Simulation summary

initially clean Ru(0001) with 15.9 O atoms added per nm², recoil ejection of O from the surface, oxygen at the very top of the slab, attached through 3 O–Ru bonds, recoiling perpendicularly outward, 0 K, 0.76 nm² cell by r²SCAN molecular dynamics (remark: not checked against measurements) -> estimated residual outward kinetic energy of O after escape, for a recoil energy of 4.911 eV 0.14 eV, estimated residual outward kinetic energy of O after escape, for a recoil energy of 6.741 eV 2.04 eV
bixbyite In2O3(111) fluorinated with 3.4 bridging F per nm², recoil ejection of O from the surface, kicked atom O (3 O-In bonds to the surface, height 0.63 Å below the highest atom), launched at 50° to the outward surface normal, azimuth random among open directions, cell area 1.78 nm², 0 K by r²SCAN molecular dynamics (remark: not checked against measurements) -> estimated residual outward kinetic energy of O after escape, for a recoil energy of 7.463 eV 0.04 eV, estimated residual outward kinetic energy of O after escape, for a recoil energy of 8.454 eV 0.77 eV, estimated residual outward kinetic energy of O after escape, for a recoil energy of 14.09 eV 4.48 eV
initially bare Al(111), then modified (added O: 7.3 per nm²), recoil ejection of O from the surface, kick along the outward normal to the O atom, which has 3 O-Al bonds to the surface and is outermost, 0.83 nm² cell at 0 K by r²SCAN molecular dynamics (remark: not checked against measurements) -> estimated residual outward kinetic energy of O after escape, for a recoil energy of 10.56 eV 0.37 eV, estimated residual outward kinetic energy of O after escape, for a recoil energy of 10.98 eV 1.17 eV, estimated residual outward kinetic energy of O after escape, for a recoil energy of 11.88 eV 2.42 eV
initially clean Cu(111) with 1.5 O atoms added per nm², recoil ejection of O from the surface, oxygen at the very top of the slab, attached through 3 O–Cu bonds, recoiling perpendicularly outward, 0 K, 0.66 nm² cell by r²SCAN molecular dynamics (remark: not checked against measurements) -> estimated residual outward kinetic energy of O after escape, for a recoil energy of 6.88 eV 2.07 eV